| Formula | Space group | Theory | Result |
|---|---|---|---|
| Ca10(AsO4)6Se | P-3, #147 | r2SCAN meta-GGA | mean Bader charge (Ca) 1.64 e; mean Bader charge (As) 2.80 e; mean Bader charge (O) -1.32 e; mean Bader charge (Se) -1.48 e |
| V2AuN | R-3m, #166 | r2SCAN meta-GGA | wavelength (dip in reflectance) 650 nm; reflectance (dip in reflectance) 56 % |